MgMn6Sn6 [P6/mmm], Si substituting for Sn (site 1 of 3), 16.7% Si
functional: DFT (PBEsol)
electronic DOS in a window of about ±0.4 eV centered on the Fermi energy: 0.636 states/eV per atom
spin polarization P close to the Fermi level: -22.20 %
largest atomic spin magnetic moment: 2.203 Bohr magnetons

Fr2PdSe2 [Immm]
functional: MN15
calculated widest gap in the density of states around E_F: 3.267 eV
calculated HOMO-LUMO gap: 3.267 eV

tetragonal Ti2VO6 [P42/mnm], neutral O vacancy (Vac_O) (site 2 of 2), supercell size: 36 atoms
functional: DFT (PBEsol)
total magnetic moment per cell: 6 Bohr magnetons
largest atomic spin magnetic moment: 1.098 Bohr magnetons

monoclinic HfV2SnS8 [Pm], atomically thin sheet, 1-layer
functional: SevenNet-l3i5 (machine-learned potential)
remark: doubtful: it includes the strain energy of another functional's geometry
ΔH_f: -0.9 eV atom⁻¹

orthorhombic YbCu4Al8 [Immm]
functional: DFT (PBEsol)
remark: doubtful: it relaxed to a cell whose proportions differ from the given one's by over 8%
electronic DOS in a window of about ±0.4 eV centered on the Fermi energy: 0.491 states/eV per atom

monoclinic Ga2Al3BSb4As2 [Cm]
functional: B3LYP
remark: doubtful: it includes the strain energy of another functional's geometry
mixing energy relative to Ga2Al3BAs6 and Ga2Al3BSb6 in the Cm structure: 29.44 meV/atom

Al2S3 [I41md], neutral Al-on-S antisite (2-fold site), 40-atom cell
functional: DFT (PBEsol)
total magnetic moment per cell: 1 Bohr magnetons
largest atomic spin magnetic moment: 0.269 Bohr magnetons

trigonal NbTi2Si2C5 [P3m1], N-on-C substitution (N_C) (next to 3 Si and 1 Ti), 1 in every 15 substituted
functional: DFT (PBEsol)
electronic DOS in a window of about ±0.4 eV centered on the Fermi energy: 0.346 states/eV per atom

tetragonal MoCrPt14 [P4/mmm], neutral Cr antisite on the Pt site (Cr_Pt) (site 1 of 5), 32-atom supercell, elemental reference states
functional: PET-OMat-S (machine-learned potential)
defect formation energy: -0.8 eV

CdZn2Se2Te [P3m1], neutral Cd vacancy, 24-atom cell, from the pure elements
functional: DFT-LDA
remark: doubtful: it includes the strain energy of another functional's geometry
defect formation energy: 2.9 eV

orthorhombic Ga5N3S3 [Pmm2]
functional: r2SCAN meta-GGA
ΔH_f: -0.6 eV atom⁻¹

Ca2NI [P63/mmc], Sr substituting for Ca, 1 in 16
functional: PET-OMat-S (machine-learned potential)
ΔE_sub: 0.3 eV